{"formula": "bare NiSi(010), in the setting Pnma, whose b is the shortest axis versus amorphous SiO2 with 4.1 OH per nm²", "case": "initial uptake of MoCl5 after the inhibitor aniline (100 Pa; a full layer wherever it stays), precursor at 10 Pa", "xc": "transition-state theory on rev-vdW-DF2//r2SCAN+rVV10 (no better than guessing on published processes)", "remark": "this method missed its lab check on sticking probabilities; first steps on ideal surfaces, not a film's selectivity; one patch of a glass that a learned potential made; the slab has a lower form; this approach missed its lab check on selectivity; uptake on NiSi(010) is rough; uptake on SiO2 may be too low", "log10 of the uptake rate on NiSi(010) over that on SiO2 (250 °C)": 2.0}